Calculated properties

γ′-divanadium pentoxide was studied in r2SCAN, where its polaronic hole mass equals 5.9 m_0.
Within r2SCAN+rVV10 and r2SCAN, Ga2SnTe (I-42d, no. 122) is found to have a polaronic hole mass of 0.26 m_0.
W2MoTe4Se2 (P3m1) was studied in r2SCAN+rVV10 and r2SCAN, where its polaronic hole mass equals 0.77 m_0.
HfTiO4 (I41/a) was studied in r2SCAN, where its polaronic hole mass equals 4.7 m_0.